Simulation summary

HSE predicts that InScO3 (#8) has a calculated band gap of 3.78 eV.
GGA-PBEsol gives Ge6SSe3Te2 (#6) a calculated band gap of 0.17 eV.
GW (G0W0 from PBE) predicts that cubic perovskite RbZnF3 (Pm-3m) (+2.25% shear strain between [110] and [001]) has a calculated band gap of 7.06 eV.
PBE+D3(BJ) predicts that ZrSn3Se8 (#164) has a calculated band gap of 0.26 eV.